DFT results

Formula	Symmetry	System	Functional	Remark	Result
WMnMg2O6	R3	-	r2SCAN+U	-	theoretical bandgap 2.43 eV
Na8Cu5O10	Cm	-	r²SCAN	-	theoretical bandgap 0.34 eV
monoclinic Y$_{2}$ZrO$_{5}$	P2$_{1}$/c, No. 14	-	r²SCAN	-	clamped-ion permittivity ε$_{∞}$ computed with the r2SCAN functional 4.21
Y3BiS6	P21/m	(10-1) surface	the study of adsorption in HSE06+D4 (starting from r2SCAN+rVV10's structures)	at this coverage	energy of adsorption of hydrogen from D4-corrected HSE06 0.59 eV